Simulation summary

trigonal GaIn2P3 (P3m1), point defect Pb_In (site 2 of 2), 1 out of 8 by PBE → cell parameter a 4.138 Å, lattice parameter c 10.14 Å, average distance from the dopant site to its 4 nearest neighbors 2.688 Å, lattice volume change on a per-atom basis 2.286 %
orthorhombic NiS5Ta2 (Cmcm), point defect La_Ta, 12.5% La doping by PBE+D3(BJ) → cell parameter a 3.456 Å, unit-cell edge length b 11.70 Å, lattice parameter c 15.50 Å, average distance from the dopant site to its 8 nearest neighbors 2.861 Å, lattice volume change on a per-atom basis 3.498 %
rhombohedral Mg2O7Zn5 (R3m) by PBE → cell parameter a 3.272 Å, lattice parameter c 55.87 Å
trigonal ordered Al0.75Ga0.25N (P3m1), point defect Si_Ga (site 1 of 2), 16.7% Si doping by PBE → cell parameter a 3.151 Å, lattice parameter c 20.32 Å, average distance from the dopant site to its 4 nearest neighbors 1.781 Å, lattice volume change on a per-atom basis 0.058 %
orthorhombic CdMgSTe (Pmm2) by PBEsol → cell parameter a 4.341 Å, unit-cell edge length b 4.330 Å, lattice parameter c 6.014 Å, calculated density 4.353 g/cc, mean nearest-neighbour (NN) spacing 2.574 Å, average bond length from Te to its 4 closest atoms 2.760 Å
tetragonal LiNSr (P42/mmc) by PBE → cell parameter a 3.925 Å, lattice parameter c 7.094 Å; vs experiment: a = 3.924, c = 7.085 Å
monoclinic Hf2O8TiZr (Pm) by PBEsol → cell parameter a 5.323 Å, unit-cell edge length b 3.393 Å, lattice parameter c 7.572 Å
rhombohedral CoPd (R-3m) by PBEsol → cell parameter a 2.647 Å, lattice parameter c 12.68 Å, calculated density 10.71 g/cc, mean nearest-neighbour (NN) spacing 2.608 Å, minimum distance between any two atoms 2.608 Å